Compound, Space group, Case, Theory, Result
Cs₃In₃P₂, R-3m, fixed Cs₃Ag₃P₂ cell, LDA, density of states within about 0.2 eV of the Fermi level 0.956 states/eV per atom
Hf₂NbB₄, Immm, -, PET-MAD-S 1.6 (machine-learned potential), formation energy -0.88 eV per atom